DFT results

We ran DFT (r2SCAN) on MgSn<sub>5</sub>O<sub>6</sub> (Cm, #8) (+0.8% uniaxial strain along [010]) (remark: doubtful) and found that its m<sub>e</sub>* is 0.38 m_e.